Simulation summary

- a-SiO₂ (4.1 OH/nm²), band of the twist of CH2 bonded to C and Si (mixed with the rock of CH3 bonded to C; the lower in wavenumber of 2 such; one mode per cell) at the reacting site after the step O-H* + O-Si(nPr)Cl2* → (O)2Si(nPr)Cl* + HCl (earlier: Si(nPr)Cl3 binds at O-H and loses Cl as HCl), cell covering 1.5 square nanometres: PBEsol (remark: not checked against measurements; one small patch, and a learned potential made the glass; the product may have lower forms) infrared intensity (per cell, field normal to the surface) 1.1 km/mol